Computed values

compound  space group  case  method  D(E) averaged from about 0.4 eV below to about 0.4 eV above E_F [states/eV per atom]
monoclinic Ti5Sn2  C2/m, no. 12  Nb dopant on a Ti site (Nb_Ti) (site 1 of 3), substituted fraction x = 1/20  r2SCAN+D3(BJ)  1.020